DFT results

Crystal, System, Method, Remark, Result
bare Rh(111), "ordered monolayer of the carboxylic acid C12H24O2 (R-COOH → RCOO* + ½ H2, R = undecyl), 4.02 molecules per nm², 1 per cell", r²SCAN+rVV10 on rev-vdW-DF2 geometries, not checked against measurements, reaction energy per molecule relative to the uncoated surface and gas-phase molecules (negative = favorable) -1.90 eV; substrate workfunction (WF) before SAM deposition 5.24 eV
rutile TiO2, "substitutional Ru impurity at the Ti site, net spin 2 μB at charge +2 and 3 μB at charge +1", HSE06, depends on the cell's size; such energies were too low in their lab check, "photon energy of vertical emission on electron capture at charge +2, if radiative 1.95 eV"